Computed values

1. Co (Fm-3m), Cu substituting for Co, 1 in 27: PBE lattice constant a 3.519 Å, mean distance from the doped site to its 12 nearest neighbours 2.514 Å, change in volume per atom 0.325 %
2. zinc-blende SiGe (F-43m): PBEsol lattice constant a 5.557 Å